When SiH₄ adsorbed on the Si-terminated (110) face of Mo₃Si after preadsorption of 3.0 CO species per nm² (slab area 1.35 × 10⁻¹⁴ cm² per cell) is calculated with rev-vdW-DF2 (remark: this method missed its lab check on clean surfaces), the Ead (negative = bound) is -1.39 eV and the adsorption energy difference from the bare surface (positive if weaker) is 0.01 eV. We ran hybrid DFT (HSE06) on the Zn_Sn–Hᵢ complex in rutile SnO₂ in No. 136 (charge 0, spin 1/2, about C1 symmetry, nucleus: Sn with 6 O at 1.99 to 2.16 Å, 2.16 Å from the atom with the most spin) (remark: the isotropic part lacks core polarization) and found that its isotropic ¹¹⁹Sn hyperfine coupling constant A_iso is 128 MHz and its anisotropic ¹¹⁹Sn hyperfine coupling constant b (A∥ = a + 2b) is 6.47 MHz. When the Hf_In–Fᵢ complex in InGaZnO₄ in No. 10 (cation-ordered model, 6-fold O-coordinated In site, mean neighbour distance 2.19 Å, spin moment 0 μB at charge +2 and 1 μB at charge +1) is calculated with DFT (r2SCAN) (remark: the same atoms are lower as another defect; one charge would lose its carrier to a band), the configuration coordinate displacement ΔQ for the +2/+1 transition is 5.03 amu^½ Å and the maximum atomic displacement between charge states +2 and +1 is 0.60 Å. When an O atom (neighbours Zn at 2.04 Å (which has 4 O), In at 2.15 Å (6 O), In at 2.17 Å (5 O), In at 2.42 Å (6 O); 3.99 Å from the defect) at an O vacancy holding one H (charge +1; as H on metal; the missing O was bonded to 3 In; nearest metals In at 2.1 Å, In at 2.2 Å, In at 2.5 Å, Zn at 3.1 Å and Zn at 3.1 Å) in In-Zn-O in the amorphous phase (In:Zn at. ratio 2:1) is calculated with HSE06 ΔSCF on r²SCAN geometries (remark: not checked against measurements; a learned potential made the glass; without the cell's charged background, about 0.2 eV higher per unit of positive charge), the ΔBE(O 1s) relative to the O mean in the defect-free film is 0.62 eV. When P_Si in β-Si₃N₄ in No. 176 (1E20 defects/cm3 of charge -3, P shifted off its lattice site (interstitial-like, adjacent vacancy), no phonon scattering by carriers, direction-averaged) is calculated with PBEsol (partly with r²SCAN force constants) + T-matrix and Boltzmann transport (remark: the same calculation in r2SCAN missed its lab check on dopants that give free carriers; the defect's scattering is probably a little low; may not be converged in the phonon mesh; this method makes the pure crystal's conductivity far too high), the LTC at room temperature with a 20 nm boundary MFP is 14.2 W/mK, the LTC at room temperature with a 100 nm boundary MFP is 24.7 W/mK and the LTC at room temperature with a 1000 nm boundary MFP is 43.0 W/mK. When a KNbO₃(001) thin-film capacitor (polar tetragonal P4mm phase) with TiN(001) electrodes at zero bias (short circuit) (17 cation planes thick, ending in KO, rock-salt TiN strained to fit the film, started as one domain, polarity named as it started) is calculated with PBEsol on r²SCAN+rVV10 geometries (remark: the same calculation in HSE06 missed its lab check; the electrode is strained by up to 6.0%; the film split into two opposed domains, so its polarization and field are only means; carriers spilled into the film in r2SCAN+rVV10, so barriers and fields reflect a pinned band edge, not the interface; rough, as the potential in the film isn't linear), the n-type Schottky barrier with polarisation pointing away from the interface is -0.51 eV, the φBn at the interface where P points from the film into the electrode is -0.50 eV, the depth of the valence-band maximum below the electrode Fermi level (P away from the interface) is 2.03 eV and the EF − EV at the interface that the polarisation points towards is 2.01 eV. We ran DFT (r2SCAN) on a Zn atom (bonded to 4 O; 3.63 Å from the defect) at an O vacancy (charge +2; the missing O was bonded to 1 Ga and 2 Zn; nearest metals Zn at 2.3 Å, Zn at 2.6 Å, Ga at 2.9 Å, Zn at 3.1 Å and Zn at 3.1 Å) in Ga-Zn-O in the amorphous phase (Ga:Zn at. ratio 1:2) (remark: such values missed their lab check; a learned potential made the glass; the sign means little, as η is near 1) and found that its ⁶⁷Zn quadrupole coupling constant (C_Q) is -27.3 MHz and its quadrupole asymmetry parameter η is 0.93. When the reaction Ru(chd)(CO)3* → Ru(chd)(CO)2* + CO* on Al-terminated RuAl(100) precovered with 4.3 C2H5 per nm² (1.61 nm² cell, chd: 1,3-cyclohexadiene) is calculated with harmonic transition-state theory on optB88-vdW//rev-vdW-DF2 (remark: the same calculation in rev-vdW-DF2 missed its lab check on clean surfaces' barriers; the saddle has no imaginary mode on a rigid slab; DFT didn't follow the whole path; may be too fast, as any rise to the separated fragments isn't counted), the log₁₀ of the forward rate constant kf (s⁻¹) at 200 °C is -3.4, the log₁₀ of the forward rate constant kf (s⁻¹) at 300 °C is -1.2, the log₁₀ of the forward rate constant kf (s⁻¹) at 400 °C is 0.4 and the log10 of the reactive sticking probability at 300 °C, assuming no blocking by the layer is -11.8. When O_Sb in GaSb-I (total spin moment of 0 μB in the +1 charge state and 1 μB in the 0 charge state) is calculated with hybrid DFT (HSE06) (remark: one charge is never the lowest (negative U); such values missed their lab check), the relaxation energy in charge state +1, from the equilibrium geometry of charge state 0 is 0.39 eV and the relaxation energy in charge state 0, from the equilibrium geometry of charge state +1 is 0.17 eV. We ran PBE0-D3(BJ)/SMD//B3LYP-D4 on the aqueous cleavage of the Si-Si bond of Si(OH)3-SiH2OH (a cluster model of silicon) by F⁻ (3 further explicit waters, etchant at 1 mol/L, associative path) (remark: this method missed its lab check) and found that its relative Gibbs energy of intermediate 1 (adduct, 25 °C, separated reactants = 0) is 22.4 kJ/mol and its free energy of the H-transfer transition state TS3 relative to the isolated reactants at 25 °C is 29.7 kJ/mol. When a dangling bond on a Si atom bonded to three N, with H added, near the interface of Si₃N₄ on the polar orientations of GaN (Si₃N₄/GaN interface #2 (N-polar, (0001̄)), 1.0 Å on the amorphous Si₃N₄ side) is calculated with DFT (r2SCAN) (remark: one site in one model; shallow levels aren't counted; a lower structure may be missing; a form with H as a separate proton is probably lower), the stable charge state for EF from EV to EC in GaN is 0.00 e. When Ir diffusing by the vacancy mechanism in WC in No. 187 (substituting for C, as a complex with a vacant C site) is calculated with PBEsol on r²SCAN geometries (remark: the same calculation in r2SCAN missed its lab check), the extrinsic diffusion activation energy (fixed vacancy concentration) is 2.48 eV. We ran B3LYP-D4/C-PCM on the fourth transition state for breaking the Si-N bond of Si(NH₂)(OH)₂-N(SiH₃)₂ by H₂F₃⁻ in water, with Si(NH₂)(OH)₂-N(SiH₃)₂ as a cluster model of silicon nitride (3 further explicit waters, etchant at 1 mol/L, associative path; at this point: Si-N breaks) and found that its length of the Si–N bond to the leaving group is 2.489 Å and its magnitude of the unstable-mode frequency is 100 1/cm. We ran DFT (r2SCAN) on a Ga atom (bonded to 4 O; 3.56 Å from the defect) at interstitial H (charge -1; as H on metal; nearest metals Ga at 1.6 Å, In at 2.4 Å, In at 3.1 Å, In at 3.3 Å and Ga at 3.6 Å) in In-Ga-O in the amorphous phase (In:Ga at. ratio 3:1) (remark: not checked against measurements; a learned potential made the glass; usually not the lowest form at this charge; includes a lasting rearrangement of the glass; without the cell's charged background, about 0.2 eV higher per unit of positive charge; with the core hole its sign may differ) and found that its initial-state contribution to the Ga 1s binding energy shift from the average over Ga atoms in the defect-free film is 0.00 eV and its initial-state contribution to the Ga 1s binding energy shift, referenced to the same atom with no defect present is 0.04 eV. When the band of the Ru-O stretch of OH bonded to Ru (mixed with the skeletal bend at C bonded to O and Ru; skeletal bend at Ru bonded to two C and three O; one mode per cell) at the reacting site after the step O-Ru(C5H5)(CO)2* + H2O → O-Ru(OH)(CO)2* + CpH (earlier: RuCpEt(CO)2 binds at O-H and loses Et as C2H6) on α-cristobalite SiO2(101) with 4.9 single silanols per nm² (1.6 nm² cell) is calculated with r²SCAN+rVV10 (remark: not checked against measurements; the product may have lower forms; less sure, as it couples to atoms that were held), the IR band intensity per simulation cell (electric field along the surface normal) is 8.4 km/mol. When a surface Ta atom (bonded to 5 N, and to O of the adsorbate; 0.6 Å below the adsorbate-free surface's top heavy atom; one of 2 alike) beside intact adsorbed EtCOOH on clean, distorted cubic TaN(100) surface (0.65 nm⁻² coverage) is calculated with r²SCAN on r²SCAN+rVV10 geometries (remark: the thin slab distorts; the surface is metastable, as it has a lower form; at best metastable, as a reacted form is lower), the Ta Bader charge (ground state) is 1.78 e, the Bader charge of Ta with the core hole (hole charge included) is 1.28 e and the max–min spread in initial-state Ta 4f7/2 chemical shifts among like atoms is 0.08 eV. We ran hybrid DFT (HSE06) on the Y_Hf–Hᵢ complex in m-HfO₂ (spin state with total moment 1 μB for defect charge -1 and 0 μB for defect charge -2, metastable form of the defect at charge -1) (remark: one charge is never the lowest (negative U); the pair isn't bound at some charges; such energies were too low in their lab check) and found that its classical (Franck-Condon) emission energy for radiative electron capture at charge -1 is 0.84 eV and its vertical photoionisation energy for electron release from charge state -2 is 4.57 eV. When an O atom (bonded to 1 In and 2 Ga; 2.65 Å from the defect) (the lower in coupling of 2 such) at interstitial H (charge -1; as H on metal; nearest metals Ga at 1.6 Å, In at 2.0 Å, In at 3.3 Å, Ga at 3.4 Å and Ga at 3.5 Å) in amorphous In-Ga oxide (In:Ga = 1:5) is calculated with HSE06 on r²SCAN geometries (remark: such values missed their lab check; a learned potential made the glass; usually not the lowest form at this charge; the sign means little, as η is near 1), the ¹⁷O NMR quadrupolar coupling parameter C_Q is -4.35 MHz. We ran harmonic transition-state theory on rev-vdW-DF2 on the reaction Mo((CH3)3CN)2(N(CH3)2)2* → Mo((CH3)3CN)(N(CH3)2)2* + (CH3)3CN* on Mo(321) precovered with 1.8 (CH3)3CN per nm² (slab area 1.67 × 10⁻¹⁴ cm² per cell) (remark: this method missed its lab check on clean surfaces' barriers; may be too fast, as any rise to the separated fragments isn't counted) and found that its log10 of the reactive sticking probability at 300 °C, assuming no blocking by the layer is 0.0. We ran r²SCAN+rVV10 on a shorted metal-ferroelectric-metal structure of Pca2_1 ZrO₂(111) with Ru(0001) as top and bottom electrodes (6 cation planes thick, hcp Ru strained to fit the film, abrupt single-domain model, polarization counted from cubic fluorite, polarized from bottom to top, with one O vacancy just under cation plane 3 from the bottom (by its place in the cubic fluorite), on a site that is threefold in the bulk, one per 46 Å², neutral cell, planes counted from the interface that the polarization points away from) (remark: not checked against measurements) and found that its out-of-plane polar shift between the cation and anion sublattices at cation layer 1 is 0.00 Å, its out-of-plane polar shift between the cation and anion sublattices at cation layer 2 is 0.03 Å, its out-of-plane polar shift between the cation and anion sublattices at cation layer 3 is 0.24 Å, its out-of-plane polar shift between the cation and anion sublattices at cation layer 4 is 0.25 Å, its out-of-plane polar shift between the cation and anion sublattices at cation layer 5 is 0.26 Å and its out-of-plane polar shift between the cation and anion sublattices at cation layer 6 is 0.32 Å. When the reaction N2H4* → NH2NH* + H* on Rh(111) precovered with 1.3 (Cp) per nm² (1.57 nm² cell) is calculated with harmonic transition-state theory on RPBE//rev-vdW-DF2 (remark: any barrier to entering the layer is left out), the log10 of the reactive sticking probability at 300 °C, assuming no blocking by the layer is -7.2. We ran ωB97M-V//ωB97X-D3(BJ) on the gas-phase ion-pair formation e⁻ + TeH(NEt2) → TeH⁻ + NEt2⁺ (rearranged) + e⁻ (remark: not checked against measurements) and found that its reaction threshold energy from thermochemistry at 0 K is 4.70 eV. We ran DD-PBE0 on HSE06 geometries on the Ti_Ga–Zn_Ga complex in β-Ga₂O₃ (charge +1, spin 1/2, on the Ga site with 4 O at a mean 1.84 Å and the Ga site with 6 O at a mean 2.00 Å, about C1 symmetry, nucleus: O with 2 Ga at 1.91 to 2.04 Å and 1 Zn at 1.99 Å, with the most spin) and found that its ¹⁷O isotropic hyperfine coupling constant is -69.4 MHz, its anisotropic ¹⁷O hyperfine coupling constant b (A∥ = a + 2b) is -115 MHz, its nuclear quadrupole coupling constant of ¹⁷O is -10.2 MHz and its spin-up minus spin-down electron count in the atom's Voronoi cell is 0.741 electrons. We ran r²SCAN+rVV10//rev-vdW-DF2 on atomic Rh adsorbed on Al/Rh-terminated RhAl(110) precovered with 11.9 Al per nm² (slab area 1.01 × 10⁻¹⁴ cm² per cell) (remark: the same calculation in rev-vdW-DF2 missed its lab check on clean surfaces) and found that its formation energy referenced to solid Rh is -2.40 eV and its adsorption energy difference from the bare surface (positive if weaker) is -3.47 eV. When an O vacancy near the interface of HfO2 on GaAs(110) (5.4 Å into the amorphous HfO2 from interface 1, the upper (110) face of GaAs against HfO2, at a site bonded to 3 Hf) is calculated with hybrid DFT (HSE06) (remark: one site in one model; a metastable level; the glass itself may hold the carrier; this method missed its lab check; includes rebonding), the ε_vert(0→+1) − E_VBM(GaAs) is -0.41 eV, the relaxation energy after the vertical transition from charge 0 to +1 is 1.46 eV and the configuration coordinate displacement ΔQ for the +1/0 transition is 25.4 amu^½ Å. When decohesion between adjacent (111) planes in PbTe in No. 225 (cleaved between atomic layers 1.89 Å apart, one surface Te-terminated and the other Pb-terminated) is calculated with DFT (r2SCAN), the unrelaxed separation energy at an opening displacement of 0.15 Å is 0.024 J m-2, the unrelaxed separation energy at an opening displacement of 0.3 Å is 0.091 J m-2, the unrelaxed separation energy at an opening displacement of 0.45 Å is 0.191 J m-2, the unrelaxed separation energy at an opening displacement of 0.6 Å is 0.315 J m-2, the unrelaxed separation energy at an opening displacement of 0.8 Å is 0.502 J m-2 and the unrelaxed separation energy at an opening displacement of 0.97 Å is 0.670 J m-2. We ran DFT (r2SCAN) on polar orthorhombic (Pca21) HfO₂ with Lu on 6.25% of the cation sites and compensating vacancies on 1.56% of the O sites ((001) film, biaxial strain ε = -2%, one quasi-random cation arrangement in a Hf₃₀Lu₂O₆₃ cell) (remark: not checked against measurements) and found that its unit-cell edge length a is 5.149 Å, its lattice parameter b is 4.940 Å and its c is 5.149 Å. We ran r²SCAN+rVV10//rev-vdW-DF2 on the reaction Al(CH3)Cl2* → AlCl2* + CH3* on Co(0001) (remark: this method puts whole depositions too far uphill; a bond is so stretched that an adsorbate may be little more than its pieces) and found that its energy of reaction with all species adsorbed separately is 0.07 eV. We ran rev-vdW-DF2//r²SCAN+rVV10 on RuCp2 adsorbed on bare monoclinic WO3(001) (intact molecule, surface coverage 0.92 nm^-2) (remark: not checked against measurements; the gap nearly closes, so it's sensitive to the cell and method) and found that its energy of adsorption, negative when adsorption is favorable is -0.88 eV. When the Zr_Al–Zr_Al complex in w-AlN (charge -1, spin 1/2, about Cs symmetry, nucleus: Zr with 5 N at 2.11 to 2.62 Å, part of the defect and with the most spin) is calculated with PBEsol on HSE06 geometries (remark: hardly checked against measurements for such a metal; the orbital term is left out, and may be large; the isotropic part lacks core polarization), the ⁹¹Zr anisotropic hyperfine coupling constant b (A∥ = a + 2b) is 9.26 MHz. When the reaction SiH4* + F* → SiH3* + HF* on Si-terminated IrSi(011) (axes b < a < c) precovered with 5.1 F per nm² (1.57 nm² cell) is calculated with optB88-vdW//rev-vdW-DF2 (remark: not checked against measurements; an adsorbed state may be short-lived; it may split as it lands; the surface itself rearranges; the layer rearranges into a higher form than its reference, and a lower one may exist), the energy of reaction with all species adsorbed separately is -0.89 eV. When V_In near the Al₂O₃/In₀.₅Ga₀.₅As(001) interface (As-terminated In₀.₅Ga₀.₅As) (d = 5.4 Å from interface 2 into In₀.₅Ga₀.₅As, bottom As-terminated (001) face of In₀.₅Ga₀.₅As facing Al₂O₃, 4-fold As coordination) is calculated with HISS (remark: one site in one model; a metastable level in HSE06; the defect moves or rebonds away from this site; the same calculation in HSE06 missed its lab check), the +3/+2 CTL relative to the In₀.₅Ga₀.₅As VBM is 0.21 eV, the +2/+1 CTL relative to the In₀.₅Ga₀.₅As VBM is 0.11 eV and the +1/0 CTL relative to the In₀.₅Ga₀.₅As VBM is 0.55 eV.